1. CO on Cl-precovered Ru(0001) (5.9 Cl/nm²), slab cell with a surface area of 1.02 nm²: rev-vdW-DF2 nearest surface Ru distance from adsorbate C 1.89 Å, C–O bond distance in the adsorbate 1.16 Å